First-principles data

orthorhombic CsPrHgSe3 in Cmcm, at 300 K
functional: r2SCAN+rVV10
lattice thermal conductivity κ_L of an individual 100 nm crystallite along the a axis: 1.0 W/m-K
κ_L along b in a single 100 nm grain: 0.32 W/m-K
lattice thermal conductivity along the c axis within a single 100 nm grain: 0.76 W/m-K

trigonal NaTb(SO4)2·H2O in P3121
functional: r2SCAN
remark: has imaginary modes
high-frequency dielectric constant: 2.56
index of refraction: 1.60
birefringence: 0.055
sub-bandgap reflectance: 0.053
α_el: 14.0 Å³ per formula unit
max. polar LO freq.: 3805 cm^-1